[r2SCAN+D4] Al2NP in R3m: calculated gap between filled and empty levels = 0.000 eV
[optB88-vdW+U] β-O2Pb in P4_2/mnm: calculated gap between filled and empty levels = 0.000 eV
[HSE06] As2In6PSb3 in P1, Ga_In center (site 5 of 6), 1 of 12 replaced: calculated gap between filled and empty levels = 0.000 eV
[HSE06] AsIn2P in Cm, Fe_In center (site 1 of 8), 1 of 16 replaced: calculated gap between filled and empty levels = 0.000 eV, net spin moment of the cell = 3 μB, largest spin moment on one atom = 3.346 μB
[PBEsol] HfSn4SSe9, Al substituting for Sn (site 2 of 4) in a sheet, 12.5% Al: calculated gap between filled and empty levels = 0.000 eV
[HSE03] mercury lead oxide HgPbO3 in R-3, neutral Vac_Hg center, 40 atoms/cell (remark: doubtful: the moment doesn't fit the electron count, so bands are partly filled on this k-mesh): calculated gap between filled and empty levels = 0.000 eV, net spin moment of the cell = 2.25 μB, largest spin moment on one atom = 0.237 μB
[r²SCAN] SeSn4Te3 in P2/c: calculated gap between filled and empty levels = 0.053 eV
[HSE06] zircon-type GdO4V, Ir_V center, 1 of 6 replaced: calculated gap between filled and empty levels = 2.026 eV, net spin moment of the cell = 42 μB, largest spin moment on one atom = 6.944 μB
[LDA] As2Rb2Si in Ibam, neutral Vac_Si center, 30 atoms/cell: calculated gap between filled and empty levels = 0.201 eV
[HSE06] rhombohedral KNbO3 in R3m, Ni substituting for Nb, 11.1% Ni: calculated gap between filled and empty levels = 0.000 eV, largest spin moment on one atom = 0.049 μB
[GFN1-xTB (tight binding)] Ge5Si in P31m, P_Si center, 1 of 6 replaced: calculated gap between filled and empty levels = 0.000 eV
[AM05] magnesium molybdenum nitride Mg3MoN3 in Cmcm: calculated gap between filled and empty levels = 0.000 eV
[HSE06] hexagonal WO3 in P6/mmm, Ag substituting for W, 1 in 6 (remark: doubtful: a hybrid seldom loses a moment, so this one has probably kept a false state from its start): calculated gap between filled and empty levels = 0.000 eV, net spin moment of the cell = 0.000 μB, largest spin moment on one atom = 0.167 μB
[r²SCAN] copper oxide Cu2O3 in Fdd2, Cd_Cu center, 1 of 12 replaced: calculated gap between filled and empty levels = 0.000 eV
[HSE06] Si8CGe7 in Pmm2, neutral Ge vacancy (site 3 of 5), 32-atom cell: calculated gap between filled and empty levels = 0.000 eV
[vdW-DF3-opt1] tiemannite (HgSe), Ca_Hg center, 1 of 16 replaced: calculated gap between filled and empty levels = 0.000 eV